DFT results

| Compound | Symmetry | Case | Method | Remark | M_tot per cell [μB] | Highest spin moment of any atom [μB] |
|---|---|---|---|---|---|---|
| Sc₃InAl₂N₆ | C2 | neutral Al monovacancy (VAl) (site 2 of 2), 36 atoms/cell | DFT (LDA) | doubtful: the moment doesn't fit the electron count, so bands are partly filled on this k-mesh | 2.18 | 0.343 |